{"formula": "ordered GaP0.25As0.75", "sg": "Amm2", "case": "neutral P vacancy, 32-atom supercell", "xc": "PBEsol", "remark": "doubtful: the moment doesn't fit the electron count, so bands are partly filled on this k-mesh", "total magnetization of the cell [Bohr magnetons]": 0.661, "max. atomic spin moment m_s [Bohr magnetons]": 0.069}
{"formula": "MoCrF6", "sg": "R-3", "case": "vanadium dopant on a Mo site, 1 of 4 replaced", "xc": "HSE06", "calculated largest energy gap near the Fermi level [eV]": 2.433, "calculated energy gap between occupied and unoccupied states [eV]": 2.433, "total magnetization of the cell [Bohr magnetons]": 23, "max. atomic spin moment m_s [Bohr magnetons]": 2.618}